Computed values

- LaAuO3 (P21/m), Mg substituting for Au, 1 in 6: r2SCAN total spin magnetic moment of the cell 1 μ_B, largest local magnetic moment (spin contribution) 0.162 μ_B
- Cu6Zn3Sn3S8Se4 (Cm, #8): HISS computed largest eigenvalue gap in the neighborhood of the Fermi level 1.602 eV, computed gap between the highest occupied and lowest unoccupied levels 1.602 eV
- Sc3RhAl3Sn2(10-10) slab (P-62m, #189), 12.0 Å thick film: r²SCAN+D3(BJ)+SOC density of states within about 0.2 eV of the Fermi energy 0.454 states/eV per atom
- ScSb3Se3Te3 (Cm, #8), neutral Te vacancy defect (Vac_Te) (site 1 of 3), vs. pure elements, 30 atoms/cell: LDA (remark: doubtful: it includes the strain energy of another functional's geometry) defect formation energy 1.5 eV
- Y8P3S4 (C2/m, #12), neutral H in an interstitial position (H_i), supercell of 30 atoms: r²SCAN+SOC density of states within about 0.4 eV of the Fermi energy 0.345 states/eV per atom
- NiCr2S4(001) slab (C2/m, #12), 15.4 Å thick film: PBEsol E_vac − EF 5.2 eV
- NbNi(110) slab (P4/mmm, #123), 7.6 Å thick film: HSE06 (remark: doubtful: it includes the strain energy of another functional's geometry) surface energy γ 2.4 J m-2
- ordered In0.125Ga0.375Al0.5As (C2, #5), neutral Ga-on-Al antisite (Ga_Al) (site 3 of 3), vs. pure elements, 32 atoms/cell: LAK (remark: doubtful: it includes the strain energy of another functional's geometry) defect formation energy 0.2 eV
- Ag4Al3 (R3), neutral H interstitial, 28-atom cell: r²SCAN+SOC density of states within about 0.4 eV of the Fermi energy 0.276 states/eV per atom
- CsHgFCl2(010) slab (P21/m, #11), 6.7 Å thick film: LDA (remark: doubtful: the cells may differ in a second way, such as a distortion that only some of them made, so their differences needn't come from the stated change) electron affinity χ 3.6 eV
- CoCu2Al(010) slab (C2/m, #12), 8.1 Å thick film: BEEF-vdW net magnetic moment μ 0.3 Bohr magnetons per atom
- SmOBr(100) slab (P4/nmm, #129), 3.9 Å thick film: PBEsol average nearest-neighbor distance ⟨dNN⟩ 2.471 Å, extent of the slab's atomic coordinates along the surface normal 2.879 Å, shortest interatomic distance d_min 2.209 Å
- Co6ZnCd2Si3 (Cmmm, #65): SevenNet-0 (machine-learned potential) ΔHf -0.3 eV atom⁻¹
- Cd5HgS3Te3 (Cm): PBEsol (remark: doubtful: the gap is so narrow that the bands may be inverted) hole effective mass mh* harmonically averaged over directions 0.109 m₀
- Zr10Ga6N (P-31m), (10-11) surface, 8.7 Å film: BEEF-vdW computed energy band gap 0.0 eV
- TiTa2Fe3 (P4/mmm): AM05 density of states within about 0.4 eV of the Fermi energy 0.848 states/eV per atom, spin polarization near EF 50.52 %, largest local magnetic moment (spin contribution) 1.043 μ_B
- Y6AlTe2(10-10) slab (P-62m, #189), 7.1 Å thick film: r2SCAN average nearest-neighbor distance ⟨dNN⟩ 3.071 Å, extent of the slab's atomic coordinates along the surface normal 5.166 Å, shortest interatomic distance d_min 2.973 Å
- BaHfAs2(11-20) slab (R-3m, #166), 4.0 Å thick film: HSE06 computed direct band gap 1.625 eV
- CoCu2Al8 (C2/m, #12): PBEsol density of states within about 0.4 eV of the Fermi energy 0.314 states/eV per atom
- FePO4 (P-1), neutral O vacancy (site 3 of 4), 36-atom cell: r2SCAN average outward relaxation of the first-neighbor shell around the defect -0.183 Å, largest displacement magnitude among host-lattice atoms 0.201 Å
- Sc5SnTe5(100) slab (C2/m, #12), 6.1 Å thick film: PBEsol E_vac − EF 4.0 eV
- Sn3Sb2As (I4/mmm, #139), neutral Sn vacancy defect (Vac_Sn) (next to 1 As and 5 Sb), supercell of 30 atoms: r2SCAN average outward relaxation of the first-neighbor shell around the defect -0.017 Å, largest displacement magnitude among host-lattice atoms 0.152 Å
- ZrTaCr2O8 (Cmmm, #65), neutral Cr vacancy defect (Vac_Cr), supercell of 24 atoms: HSE06 total spin magnetic moment of the cell 4 μ_B, largest local magnetic moment (spin contribution) 2.157 μ_B
- FeNiZn2 (P4/mmm): PBEsol+DMFT computed energy band gap 0.0 eV
- KNa2ScBr6 (R3, #146), neutral Na vacancy defect (Vac_Na) (site 2 of 2), supercell of 40 atoms: r2SCAN total spin magnetic moment of the cell 1 μ_B, largest local magnetic moment (spin contribution) 0.110 μ_B
- CaY2Se4 (Imma, #74), P replacing Se (P_Se) (4-fold site), sublattice concentration 1/32: PBEsol total spin magnetic moment of the cell 1 μ_B, largest local magnetic moment (spin contribution) 0.442 μ_B
- Ba2Pd6GaAs(10-10) slab (R-3m, #166), 7.6 Å thick film: HSE06 (remark: doubtful: it includes the strain energy of another functional's geometry) surface energy γ 0.9 J m-2
- HfIrCuAl (F-43m, #216), vanadium replacing Hf, sublattice concentration 1/8: r2SCAN density of states within about 0.4 eV of the Fermi energy 0.531 states/eV per atom
- Cr2B (I4/mcm), S substituting for B, 1 in 8: HSE06 density of states within about 0.4 eV of the Fermi energy 0.510 states/eV per atom
- B11 TiAg, Sn replacing Ag (Sn_Ag), sublattice concentration 1/16: rMS-RPBEl (remark: doubtful: it includes the strain energy of another functional's geometry) ΔE_sub -0.4 eV
- Sr2AgAl(010) slab (P21/m, #11), 7.0 Å thick film: r²SCAN+SOC density of states within about 0.2 eV of the Fermi energy 0.664 states/eV per atom
- MgNi6Ga8 (R-3, #148), neutral Mg-on-Ga antisite (Mg_Ga) (6-fold site), vs. pure elements, 30 atoms/cell: PET-OMat-S (machine-learned potential) defect formation energy 0.4 eV